Simulation summary

Task: estimate the optB88-vdW//rev-vdW-DF2 result for *SiCl3CH3 → *SiCl2CH3 + *Cl over Ru(0001) (remark: not checked against measurements).
Answer: reaction energy at infinite separation of the adsorbed species -2.06 eV

Task: estimate the rev-vdW-DF2 result for the reaction H2* + Br* → HBr* + H* on Al/Sc-terminated Al3Sc(111) (remark: not checked against measurements).
Answer: reaction energy at infinite separation of the adsorbed species 1.31 eV